Computed values

Y<sub>2</sub>CrN<sub>4</sub> (P2<sub>1</sub>/m) / r2SCAN (remark: elastically unstable) / elastic stiffness C11: 249 GPa / elastic stiffness C12: 61.0 GPa / elastic stiffness C13: 105 GPa / elastic stiffness C22: 128 GPa / elastic stiffness C23: 70.8 GPa / elastic stiffness C33: 259 GPa
SmPtP (P-6m2) / r2SCAN / elastic stiffness C11: 239 GPa / elastic stiffness C12: 142 GPa / elastic stiffness C13: 86.0 GPa / elastic stiffness C33: 156 GPa / elastic stiffness C44: 57.3 GPa
Rb2YBiSe4 (P2/m) / r2SCAN+rVV10 / elastic stiffness C46: 12.3 GPa
CsRbSiTeS<sub>2</sub> (C2/m) / r2SCAN+rVV10 / elastic stiffness C44: 2.4 GPa / elastic stiffness C55: 15.2 GPa / elastic stiffness C66: 4.1 GPa / elastic stiffness C15: 8.6 GPa / elastic stiffness C25: 1.3 GPa / elastic stiffness C35: -4.4 GPa
Cu3Te4 (C2/m) / r2SCAN+rVV10 / elastic stiffness C11: 41.1 GPa / elastic stiffness C12: 18.4 GPa / elastic stiffness C13: 13.7 GPa / elastic stiffness C22: 94.6 GPa / elastic stiffness C23: 24.7 GPa / elastic stiffness C33: 65.6 GPa
Ag<sub>2</sub>AlTeSe<sub>4</sub> (P1) / r2SCAN+rVV10 / elastic stiffness C45: 1.1 GPa / elastic stiffness C46: -1.0 GPa / elastic stiffness C56: -2.3 GPa
Hf<sub>2</sub>Zr (Cmcm) / r2SCAN / elastic stiffness C44: 48.9 GPa / elastic stiffness C55: 52.0 GPa / elastic stiffness C66: 52.4 GPa
Ba<sub>3</sub>Sr<sub>2</sub>Ca<sub>4</sub> (C2/m) / r2SCAN / elastic stiffness C11: 24.4 GPa / elastic stiffness C12: 10.1 GPa / elastic stiffness C13: 3.8 GPa / elastic stiffness C22: 23.0 GPa / elastic stiffness C23: 2.9 GPa / elastic stiffness C33: 28.2 GPa
La<sub>6</sub>Bi<sub>3</sub>As<sub>2</sub>Te (C2/m) / r2SCAN+rVV10 / elastic stiffness C11: 139 GPa / elastic stiffness C12: 20.0 GPa / elastic stiffness C13: 23.3 GPa / elastic stiffness C22: 104 GPa / elastic stiffness C23: 56.9 GPa / elastic stiffness C33: 100 GPa
Bi<sub>4</sub>SeS<sub>2</sub> (R-3m) / r2SCAN+rVV10 / elastic stiffness C11: 81.1 GPa / elastic stiffness C12: 34.7 GPa / elastic stiffness C13: 28.8 GPa / elastic stiffness C33: 36.0 GPa / elastic stiffness C44: 24.3 GPa / elastic stiffness C14: 13.9 GPa
molybdenum oxytrichloride (P2<sub>1</sub>/c) / r2SCAN+U+rVV10 / elastic stiffness C11: 24.0 GPa / elastic stiffness C12: 4.2 GPa / elastic stiffness C13: 6.1 GPa / elastic stiffness C22: 28.5 GPa / elastic stiffness C23: 11.4 GPa / elastic stiffness C33: 44.3 GPa
CaY<sub>2</sub>F<sub>8</sub> (Cm) / r2SCAN / elastic stiffness C44: 31.2 GPa / elastic stiffness C55: 35.5 GPa / elastic stiffness C66: 22.3 GPa / elastic stiffness C15: -8.0 GPa / elastic stiffness C25: -1.3 GPa / elastic stiffness C35: -5.6 GPa
Cu<sub>7</sub>In (Fm-3m) / r2SCAN / elastic stiffness C11: 175 GPa / elastic stiffness C12: 126 GPa / elastic stiffness C44: 78.9 GPa
Mg<sub>3</sub>In (I4/mmm) / r2SCAN / elastic stiffness C11: 74.8 GPa / elastic stiffness C12: 28.3 GPa / elastic stiffness C13: 31.4 GPa / elastic stiffness C33: 65.8 GPa / elastic stiffness C44: 20.5 GPa / elastic stiffness C66: 22.7 GPa
CrN (Pmmn) / r2SCAN / elastic stiffness C11: 239 GPa / elastic stiffness C12: 103 GPa / elastic stiffness C13: 91.0 GPa / elastic stiffness C22: 269 GPa / elastic stiffness C23: 114 GPa / elastic stiffness C33: 178 GPa
Hf<sub>2</sub>Pd<sub>2</sub>In (P4/mbm) / r2SCAN / elastic stiffness C11: 211 GPa / elastic stiffness C12: 122 GPa / elastic stiffness C13: 112 GPa / elastic stiffness C33: 210 GPa / elastic stiffness C44: 68.6 GPa / elastic stiffness C66: 63.4 GPa
tantalum dioxide (Pbca) / r2SCAN / elastic stiffness C44: 193 GPa / elastic stiffness C55: 73.8 GPa / elastic stiffness C66: 152 GPa
CaGa<sub>2</sub>MoO<sub>6</sub> (C2/c) / r2SCAN+U / elastic stiffness C11: 222 GPa / elastic stiffness C12: 120 GPa / elastic stiffness C13: 115 GPa / elastic stiffness C22: 217 GPa / elastic stiffness C23: 117 GPa / elastic stiffness C33: 288 GPa
ZnSc2O4 (Fd-3m) / r2SCAN / elastic stiffness C11: 248 GPa / elastic stiffness C12: 123 GPa / elastic stiffness C44: 95.0 GPa
CH<sub>6</sub>MnN<sub>10</sub> (P2<sub>1</sub>/c) / r2SCAN+rVV10 / elastic stiffness C46: 3.2 GPa
KFeSe2 (C2/c) / r2SCAN+rVV10 / elastic stiffness C46: -3.4 GPa
Cr<sub>2</sub>VMoO<sub>6</sub> (R3) / r2SCAN+U / elastic stiffness C15: -13.3 GPa
ScPtGa<sub>2</sub> (Cmcm) / r2SCAN / elastic stiffness C11: 220 GPa / elastic stiffness C12: 86.6 GPa / elastic stiffness C13: 123 GPa / elastic stiffness C22: 234 GPa / elastic stiffness C23: 79.6 GPa / elastic stiffness C33: 159 GPa
Lu(OH)<sub>2</sub>Cl (P2<sub>1</sub>/m) / r2SCAN+rVV10 / elastic stiffness C11: 126 GPa / elastic stiffness C12: 50.2 GPa / elastic stiffness C13: 22.2 GPa / elastic stiffness C22: 168 GPa / elastic stiffness C23: 40.2 GPa / elastic stiffness C33: 99.4 GPa